Simulation summary

GaN (wurtzite), In content 8.33% of cation sites ((0001) film at +3% biaxial strain, one quasi-random Ga44In4N48 cell, single domain) was studied in LDA (remark: not checked against measurements), where its stiffness coefficient C11 equals 299 GPa, its stiffness coefficient C12 equals 91 GPa, its stiffness coefficient C13 equals 88 GPa, its stiffness coefficient C33 equals 327 GPa and its stiffness coefficient C44 equals 94 GPa. Within r²SCAN, wurtzite AlN alloyed with Zn and Zr at 16.7% and 16.7% of the cation sites, respectively ((0001) film at -1% biaxial strain, one quasi-random Al32Zn8Zr8N48 cell, single domain) (remark: not checked against measurements) is found to have a stiffness coefficient C11 of 322 GPa, a stiffness coefficient C12 of 149 GPa, a stiffness coefficient C13 of 123 GPa, a stiffness coefficient C33 of 289 GPa and a stiffness coefficient C44 of 88 GPa.